First-principles data

At the r2SCAN+D3(BJ) level, BClBrI (space group P21/m) (+0.5% biaxial strain in the (010) plane) shows a volume per atom of 32.8 Å3/atom.
At the r²SCAN level, Hf15Ru (space group Pm-3m) shows a density ρ of 13.44 g cm⁻³, a mean nearest-neighbor separation of 2.910 Å, a unit-cell edge length a of 7.002 Å and a mean first-shell distance at the Hf site of 3.183 Å.